DFT results

## trigonal ordered ZnS0.5Se0.5(11-20) in P3m1, thickness t = 7.9 Å
PET-OMAD-S (machine-learned potential) results
surface energy: 0.37 J/m²

## orthorhombic Al2InPAs2(100) in Imm2, thickness t = 4.1 Å
PBE+D3(BJ) results
remark: doubtful: it includes the strain energy of another functional's geometry
surface energy: 0.75 J/m²

## tetragonal ordered GaAs0.2Sb0.8(100) in I-4, thickness t = 14.3 Å
GGA-PBEsol results
surface energy: 0.73 J/m²

## TiO2-II in Pbcn, (001) surface, 9.8 Å film
MACE-MPA-0 (machine-learned potential) results
surface energy: 0.77 J/m²
experiment: TiO2 (rutile, P42/mnm): mean surface energy 2.2 J/m² (anhydrous surface)

## fcc Cu(110), thickness t = 6.2 Å
MEAM (force field) results
surface energy: 1.41 J/m²
experiment: Cu (Fm-3m): mean surface energy 1.7 J/m² (approximate, solid-vapour)

## SnSi2CGe2 in P3m1, (11-20) surface, 7.5 Å film
GGA-PBE results
remark: doubtful: it includes the strain energy of another functional's geometry
surface energy: 0.99 J/m²

## tetragonal NiCo2Si6(101) in I4/mmm, thickness t = 11.1 Å
GGA-PBE results
surface energy: 1.57 J/m²

## cubic NiS(001) in Fm-3m, thickness t = 14.0 Å
GGA-PBE results
remark: doubtful: it includes the strain energy of another functional's geometry
surface energy: -0.13 J/m²

## orthorhombic Mo2Ti(010) in Fmmm, thickness t = 4.6 Å
DFT-LDA results
remark: doubtful: it includes the strain energy of another functional's geometry
surface energy: 2.85 J/m²

## rhombohedral Pb2CGe(11-20) in R3m, thickness t = 6.1 Å
GGA-PBEsol results
remark: doubtful: the cells may differ in a second way, such as a distortion that only some of them made, so their differences needn't come from the stated change
surface energy: -0.14 J/m²

## WC-type TaC in P-6m2, (11-20) surface, 10.6 Å film
GGA-PBEsol results
surface energy: 2.85 J/m²
experiment: TaC (phase not stated): mean surface energy 1.29 J/m² (1373 K)

## CsCl-type CdSc(110), thickness t = 7.4 Å
GGA-PBE results
remark: doubtful: it includes the strain energy of another functional's geometry
surface energy: 1.11 J/m²